Computed values

1. cubic magnesia (Fm-3m), point defect C_O: DD-RSH-CAM nearest-neighbor C-O distance (charge state +6) 1.26 Å, carbon displacement from the lattice site in the +6 charge state 2.08 Å, nearest-neighbor C-O distance (charge state +4) 1.43 Å, carbon displacement from the lattice site in the +4 charge state 1.78 Å, nearest-neighbor C-Mg distance (charge state +1) 2.27 Å, carbon displacement from the lattice site in the +1 charge state 0.00 Å
2. MgAl2O4 spinel (Fd-3m), C on Mg's site: r²SCAN nearest-neighbor C-O distance (charge state -2) 1.30 Å, carbon displacement from the lattice site in the -2 charge state 1.71 Å
3. A-type lanthana, point defect C_La: HSE nearest-neighbor C-O distance (charge state +1) 1.30 Å, carbon displacement from the lattice site in the +1 charge state 0.80 Å, nearest-neighbor C-O distance (charge state -1) 1.28 Å, carbon displacement from the lattice site in the -1 charge state 1.71 Å
4. ZrO2 (P42/nmc), C on Zr's site: r²SCAN nearest-neighbor C-O distance (charge state +4) 1.28 Å, carbon displacement from the lattice site in the +4 charge state 1.30 Å, nearest-neighbor C-O distance (charge state +2) 1.27 Å, carbon displacement from the lattice site in the +2 charge state 1.26 Å, nearest-neighbor C-O distance (charge state 0) 1.30 Å, carbon displacement from the lattice site in the 0 charge state 0.73 Å
5. YAG (Y3Al5O12) (Ia-3d), C on Al's site, on the 24d site with 4 O neighbours at a mean 1.77 Å: DD-RSH-CAM nearest-neighbor C-O distance (charge state +1) 1.27 Å, carbon displacement from the lattice site in the +1 charge state 0.61 Å, nearest-neighbor C-O distance (charge state -1) 1.28 Å, carbon displacement from the lattice site in the -1 charge state 1.33 Å
6. ferroelectric LiTaO3 (R3c), interstitial C: r²SCAN nearest-neighbor C-O distance (charge state +4) 1.28 Å, nearest-neighbor C-O distance (charge state +2) 1.43 Å, nearest-neighbor C-O distance (charge state 0) 1.27 Å, nearest-neighbor C-O distance (charge state -1) 1.34 Å, nearest-neighbor C-O distance (charge state -2) 1.36 Å
7. B-niobium(V) oxide (C2/c), point defect C_O, Wyckoff position 8f, coordinated by 2 Nb at 1.94 Å on average: DD-RSH-CAM (remark: this charge state isn't settled) nearest-neighbor C-O distance (charge state +6) 1.24 Å, carbon displacement from the lattice site in the +6 charge state 1.96 Å, nearest-neighbor C-O distance (charge state +4) 1.25 Å, carbon displacement from the lattice site in the +4 charge state 1.64 Å, nearest-neighbor C-O distance (charge state +1) 1.24 Å, carbon displacement from the lattice site in the +1 charge state 0.97 Å
8. orthorhombic HZO (Cmmm), point defect C_O, at the 4g position coordinated by 1 Hf and 2 Zr atoms, mean bond length 2.10 Å: r²SCAN nearest-neighbor C-O distance (charge state +3) 1.39 Å, carbon displacement from the lattice site in the +3 charge state 1.46 Å
9. cubic yttria (Ia-3), point defect C_O: HSE nearest-neighbor C-O distance (charge state +4) 1.30 Å, carbon displacement from the lattice site in the +4 charge state 2.22 Å, nearest-neighbor C-O distance (charge state +2) 1.34 Å, carbon displacement from the lattice site in the +2 charge state 1.22 Å, nearest-neighbor C-Y distance (charge state 0) 2.33 Å, carbon displacement from the lattice site in the 0 charge state 0.16 Å
10. rutile stannic oxide, point defect C_Sn: r²SCAN nearest-neighbor C-O distance (charge state +1) 1.30 Å, carbon displacement from the lattice site in the +1 charge state 1.20 Å, nearest-neighbor C-O distance (charge state 0) 1.30 Å, carbon displacement from the lattice site in the 0 charge state 1.20 Å
11. quartz (silicon dioxide) (P3_221), point defect C_O: r²SCAN (remark: this charge state isn't settled) nearest-neighbor C-O distance (charge state +4) 1.13 Å, carbon displacement from the lattice site in the +4 charge state 0.92 Å, nearest-neighbor C-O distance (charge state +2) 1.27 Å, carbon displacement from the lattice site in the +2 charge state 0.63 Å, nearest-neighbor C-Si distance (charge state -1) 1.75 Å, carbon displacement from the lattice site in the -1 charge state 0.36 Å
12. baddeleyite-type hafnia, point defect C_Hf: HSE (remark: this charge state isn't settled) nearest-neighbor C-O distance (charge state +3) 1.27 Å, carbon displacement from the lattice site in the +3 charge state 1.35 Å, nearest-neighbor C-O distance (charge state +2) 1.27 Å, carbon displacement from the lattice site in the +2 charge state 1.32 Å, nearest-neighbor C-O distance (charge state +1) 1.27 Å, carbon displacement from the lattice site in the +1 charge state 1.30 Å